First-principles data

Within r2SCAN+rVV10, monoclinic (P21/c) HfO2 with Nd on 6.25% of the cation sites and compensating vacancies on 1.56% of the O sites (clamped to the polar phase's (111) plane at +2% biaxial strain, in its own lowest orientation, one quasi-random Hf30Nd2O63 cell) is found to have a mean Born effective charge on Nd atoms of 4.14 e, a mean Born effective charge on Hf atoms of 5.13 e and a mean Born effective charge on O atoms of -2.58 e.